Within a collision-limit estimate on r2SCAN-D4//PBE0-D3(BJ), the gas-phase reaction NbCl4(NH2) → NbCl4 + NH2 (remark: not checked against measurements) is found to have a log10 k∞ (s⁻¹), upper bound, 200 °C of -12.3, a log10 k∞ (s⁻¹), upper bound, 300 °C of -6.9 and a log10 k∞ (s⁻¹), upper bound, 400 °C of -3.2.
Within a collision-limit estimate on r2SCAN-D4//PBE0-D3(BJ), the gas-phase reaction Zr(OH)(OMe)3 → Zr(OH)(OMe)2 + OMe (remark: not checked against measurements) is found to have a log10 k∞ (s⁻¹), upper bound, 200 °C of -30.0, a log10 k∞ (s⁻¹), upper bound, 300 °C of -21.3 and a log10 k∞ (s⁻¹), upper bound, 400 °C of -15.2.
the gas-phase reaction [AlMe2(NEtMe)]2 → 2 AlMe2(NEtMe) was studied in a collision-limit estimate on ωB97M-V//PBE0-D3(BJ) (remark: not checked against measurements), where its log10 k∞ (s⁻¹), upper bound, 200 °C equals -3.8, its log10 k∞ (s⁻¹), upper bound, 300 °C equals 0.5 and its log10 k∞ (s⁻¹), upper bound, 400 °C equals 3.4.
the gas-phase reaction TaF2 → TaF + F was studied in a collision-limit estimate on r2SCAN-D4//PBE0-D3(BJ) (remark: not checked against measurements; a ground state's spin is unsure; spin-orbit coupling is treated only roughly; the program warned about an electronic state), where its log10 k∞ (s⁻¹), upper bound, 200 °C equals -60.4, its log10 k∞ (s⁻¹), upper bound, 300 °C equals -47.1 and its log10 k∞ (s⁻¹), upper bound, 400 °C equals -37.7.
the gas-phase reaction SnCl2(NCMe) → SnCl2 + MeCN (NCMe: acetonitrile) was studied in a collision-limit estimate on CCSD(T)//PBE0-D3(BJ) (remark: not checked against measurements), where its log10 k∞ (s⁻¹), upper bound, 200 °C equals 10.7, its log10 k∞ (s⁻¹), upper bound, 300 °C equals 11.8 and its log10 k∞ (s⁻¹), upper bound, 400 °C equals 12.5.
the gas-phase reaction AuCl(NH3) → AuCl + NH3 was studied in a collision-limit estimate on ωB97M(2)//PBE0-D3(BJ) (remark: not checked against measurements), where its log10 k∞ (s⁻¹), upper bound, 200 °C equals -4.0, its log10 k∞ (s⁻¹), upper bound, 300 °C equals -0.3 and its log10 k∞ (s⁻¹), upper bound, 400 °C equals 2.3.
the gas-phase reaction Si(NCO)4 → Si(NCO)3 + NCO was studied in a collision-limit estimate on PBE0-D3(BJ) (remark: not checked against measurements), where its log10 k∞ (s⁻¹), upper bound, 200 °C equals -36.3, its log10 k∞ (s⁻¹), upper bound, 300 °C equals -26.5 and its log10 k∞ (s⁻¹), upper bound, 400 °C equals -19.7.
Within a collision-limit estimate on PBE0-D3(BJ), the gas-phase reaction GeMe3(iPr-amd) → GeMe3 + iPr-amd (iPr-amd: N,N'-diisopropylacetamidinato) (remark: not checked against measurements) is found to have a log10 k∞ (s⁻¹), upper bound, 200 °C of -12.8, a log10 k∞ (s⁻¹), upper bound, 300 °C of -6.9 and a log10 k∞ (s⁻¹), upper bound, 400 °C of -2.8.
the gas-phase reaction AlEt3(AsH3) → AlEt3 + AsH3 was studied in a collision-limit estimate on r2SCAN-D4//PBE0-D3(BJ) (remark: not checked against measurements; at the collision or kT/h limit), where its log10 k∞ (s⁻¹), upper bound, 200 °C equals 13.0.
Within a collision-limit estimate on PBE0-D3(BJ), the gas-phase reaction SiH3(iBu) → SiH3 + iBu (remark: not checked against measurements) is found to have a log10 k∞ (s⁻¹), upper bound, 200 °C of -18.6, a log10 k∞ (s⁻¹), upper bound, 300 °C of -12.1 and a log10 k∞ (s⁻¹), upper bound, 400 °C of -7.4.
the gas-phase reaction AlMeCl2(AsH3) → AlMeCl2 + AsH3 was studied in a collision-limit estimate on PBE0-D3(BJ) (remark: not checked against measurements), where its log10 k∞ (s⁻¹), upper bound, 200 °C equals 11.1, its log10 k∞ (s⁻¹), upper bound, 300 °C equals 12.1 and its log10 k∞ (s⁻¹), upper bound, 400 °C equals 12.8.
Within a collision-limit estimate on r2SCAN-D4//PBE0-D3(BJ), the gas-phase reaction WO2(NEt2)2 → WO2(NEt2) + NEt2 (remark: not checked against measurements) is found to have a log10 k∞ (s⁻¹), upper bound, 200 °C of -17.8, a log10 k∞ (s⁻¹), upper bound, 300 °C of -11.1 and a log10 k∞ (s⁻¹), upper bound, 400 °C of -6.4.
the gas-phase reaction SnCpCl3 → SnCl3 + Cp was studied in a collision-limit estimate on CCSD(T)//PBE0-D3(BJ) (remark: not checked against measurements), where its log10 k∞ (s⁻¹), upper bound, 200 °C equals -5.6, its log10 k∞ (s⁻¹), upper bound, 300 °C equals -1.1 and its log10 k∞ (s⁻¹), upper bound, 400 °C equals 2.0.
Within a collision-limit estimate on ωB97M-V//PBE0-D3(BJ), the gas-phase reaction Ge(iBu)Cl3 → GeCl3 + iBu (remark: not checked against measurements) is found to have a log10 k∞ (s⁻¹), upper bound, 200 °C of -15.3, a log10 k∞ (s⁻¹), upper bound, 300 °C of -9.1 and a log10 k∞ (s⁻¹), upper bound, 400 °C of -4.7.
Within a collision-limit estimate on ωB97M(2)//PBE0-D3(BJ), the gas-phase reaction TaCl5(NMe3) → TaCl5 + NMe3 (remark: not checked against measurements) is found to have a log10 k∞ (s⁻¹), upper bound, 200 °C of 6.4, a log10 k∞ (s⁻¹), upper bound, 300 °C of 8.4 and a log10 k∞ (s⁻¹), upper bound, 400 °C of 9.9.
the gas-phase reaction GeCl2(NHMe2) → GeCl2 + HNMe2 was studied in a collision-limit estimate on PBE0-D3(BJ) (remark: not checked against measurements), where its log10 k∞ (s⁻¹), upper bound, 200 °C equals 6.1, its log10 k∞ (s⁻¹), upper bound, 300 °C equals 8.2 and its log10 k∞ (s⁻¹), upper bound, 400 °C equals 9.7.